Formula, Symmetry, Case, Method, Remark, Result
SnMgO2, P21/m, "Ga substituting for Sn, 1 in 8", r2SCAN, -, net spin magnetisation per cell 1 Bohr magnetons; largest local magnetic moment (spin contribution) 0.088 Bohr magnetons
InAl2P2As, P3m1, "tin-for-indium substitution, on 1 of 4 sublattice sites", PBE, doubtful, net spin magnetisation per cell 0.442 Bohr magnetons; largest local magnetic moment (spin contribution) 0.052 Bohr magnetons
Si2GeN4, P21/m, "neutral silicon-site vacancy (site 2 of 2), supercell size: 28 atoms", r2SCAN, -, net spin magnetisation per cell 4 Bohr magnetons
Cs2Na2TeS, P4mm, "As substituting for S, 1 in 4", PBE+D3, -, net spin magnetisation per cell 1 Bohr magnetons; largest local magnetic moment (spin contribution) 0.693 Bohr magnetons